First-principles data

Within r²SCAN+rVV10 on rev-vdW-DF2 geometries, an ordered monolayer of the sulfonic acid C12H26O3S (R-SO3H → RSO3* + H*, R = dodecyl, H* on a surface anion) on bare hexagonal La2O3(0001) (remark: this kind of calculation missed its lab check; at one density or more, includes a rearrangement of the surface) is found to have an energetically most favorable coverage on a per-molecule basis (out of 2.99, 3.74 and 4.99) of 3.74 molecules/nm². Within BEEF-vdW on rev-vdW-DF2 geometries, an ordered monolayer of the thiol C6HF5S (R-SH → RS* + ½ H2, R = pentafluorophenyl) on clean Cu(100) (remark: this kind of calculation missed its lab check; without the metal adatoms that real thiolates bind) is found to have an energetically most favorable coverage on a per-molecule basis (out of 2.63, 3.16 and 3.94) of 3.94 molecules/nm².